Calculated properties

CaSc4Ni5 (P4/mmm), (101) surface, 12.4 Å film by optB88-vdW => WF 2.9 eV
(11-20) BaLaNi2As2 surface (P-3m1, trigonal), 6.2 Å film by vdW-DF-C09 => WF 3.0 eV
(100) V9Ir surface (C2/m, monoclinic), 6.0 Å film by r²SCAN (remark: doubtful) => WF 4.1 eV
(11-20) TiVMo2N4 surface (P3m1, trigonal), 7.0 Å film by r²SCAN+SOC => WF 3.8 eV
YbIn3 (Pm-3m), (111) surface, 5.3 Å film by PBEsol (remark: doubtful) => WF 3.6 eV
Ta2Si (Pnma), (100) surface, 6.7 Å film by LDA => WF 3.9 eV
(10-10) hexagonal Ni3Sn surface, 4.5 Å film by vdW-DF3-opt2 => WF 4.8 eV
(100) CoSn4 surface (P4/nbm, tetragonal), 6.2 Å film by PBEsol => WF 4.4 eV
Ba4ZnO (Cmcm), (001) surface, 10.7 Å film by r²SCAN => WF 2.3 eV
LuOBr, Te substituting for Br in a sheet, 25% Te by LAK (remark: doubtful) => WF 6.0 eV
ordered Hf0.75Ti0.25Te2, Te-site Bi (Bi_Te) (next to 3 Hf) in a sheet, 1 in 24 by GAM => WF 4.7 eV
KBaBi, (11-20) slab, about 12 Å thick, with Au for the outermost K by r²SCAN (remark: doubtful) => WF 3.1 eV
NbFe4B2, (100) slab, about 8 Å thick (on the ordered crystal's own axes), with Ru for the outermost Fe by PBEsol => WF 4.9 eV
(001) Mg2Ir3Zn6 surface (C2/m, monoclinic), 9.5 Å film by MS1 => WF 3.9 eV
(110) Ag5Al2 surface (I4/mmm, tetragonal), 6.5 Å film by r²SCAN => WF 4.3 eV
La2PdGe2 (C2/m), (010) surface, 4.4 Å film by PBEsol => WF 2.7 eV
Cr3Co, (001) slab, about 8 Å thick ({110} on the underlying cubic axes) by LDA (remark: doubtful) => WF 4.9 eV
VSn2, (0001) slab, about 7 Å thick, with Al for the outermost Sn by PBEsol (remark: doubtful) => WF 4.2 eV
SrRuSi2, (010) slab, about 8 Å thick (on the ordered crystal's own axes) by r²SCAN => WF 3.5 eV
HfZrMoIr (F-43m), (110) surface, 11.5 Å film by HSEsol+SOC => WF 4.3 eV
(110) IrNiCuAl surface (F-43m, cubic), 4.1 Å film by r²SCAN => WF 4.8 eV
(100) YGe3 surface (Cmcm, orthorhombic), 10.0 Å film by HSE06 => WF 4.2 eV
(11-20) LaRhP surface (P63/mmc, hexagonal), 6.1 Å film by MS1 => WF 3.2 eV
half-Heusler ZrIrAs (F-43m), (110) surface, 8.6 Å film by r²SCAN => WF 3.9 eV
(001) CaLa2Zn surface (Immm, orthorhombic), 6.1 Å film by r²SCAN => WF 2.7 eV
(110) ordered Mg2.5Zn0.5Ga2 surface (P4/mmm, tetragonal), 9.3 Å film by PBEsol (remark: doubtful: the cells may differ in a second way, such as a distortion that only some of them made, so their differences needn't come from the stated change) => WF 3.9 eV
(100) Sc2In2GaN5 surface (C2/m, monoclinic), 13.8 Å film by r²SCAN => WF 5.3 eV
Hf6Si2P (P-62m), (10-10) surface, 18.6 Å film by PBEsol => WF 4.0 eV
Ca6Sn2O (P-3m1), (10-11) surface, 12.3 Å film by r²SCAN => WF 3.1 eV
(10-10) Ni2CuIn2 surface (P-3m1, trigonal), 3.6 Å film by r²SCAN => WF 4.1 eV
LaPtGa2, (001) slab, about 9 Å thick (on the ordered crystal's own axes), with Al for the outermost Ga by optB88-vdW => WF 4.0 eV
(11-20) Bi2AsSe surface (R-3m, rhombohedral), 10.2 Å film by r²SCAN (remark: doubtful) => WF 4.2 eV